When Ta2Al3 (C2/m) (on the lattice of V2Al3) is calculated with r2SCAN+SOC, the DOS near E_F (about ±0.2 eV) is 0.361 states/eV per atom.
When ScCu4Cd (F-43m) (-2.4% biaxial strain in the (110) plane) is calculated with DFT-PBEsol, the DOS near E_F (about ±0.2 eV) is 0.511 states/eV per atom, the strain energy is 12.86 meV atom⁻¹ and the mean in-plane stress σ_∥ (positive = tensile) is -6.309 GPa.
When ScCuSi (P63/mmc, hexagonal) ((0001) biaxial strain, ε = +1.6%) is calculated with rSCAN, the DOS near E_F (about ±0.2 eV) is 0.389 states/eV per atom, the strain energy is 5.942 meV atom⁻¹ and the mean in-plane stress σ_∥ (positive = tensile) is 3.842 GPa.
We ran DFT-r2SCAN on MoP2 (Cmc21, orthorhombic) (-0.5% strain applied along the [100] axis) and found that its DOS near E_F (about ±0.2 eV) is 0.156 states/eV per atom, its strain energy is 0.316 meV atom⁻¹ and its tension-positive uniaxial stress is -1.410 GPa.
We ran optB88-vdW on Sn3Ge3Si2 (P3m1, trigonal) and found that its DOS near E_F (about ±0.2 eV) is 0.085 states/eV per atom.
We ran DFT-HSE06 on MgCdPd3Si (R3m) (+1.6% uniaxial strain along [1-100]) and found that its DOS near E_F (about ±0.2 eV) is 0.154 states/eV per atom, its strain energy is 1.830 meV atom⁻¹ and its tension-positive uniaxial stress is 2.264 GPa.
We ran BEEF-vdW on 2H-TaS2 (P63/mmc) (-1.5% uniaxial strain along [11-20]) and found that its DOS near E_F (about ±0.2 eV) is 0.796 states/eV per atom, its strain energy is 2.479 meV atom⁻¹ and its tension-positive uniaxial stress is -2.497 GPa.
We ran DFT-PBEsol on Ta2NbAsP2 (Amm2, orthorhombic) (-3% axial strain along [001] at fixed cross-section) and found that its DOS near E_F (about ±0.2 eV) is 0.153 states/eV per atom, its strain energy is 13.57 meV atom⁻¹ and its tension-positive uniaxial stress is -9.223 GPa.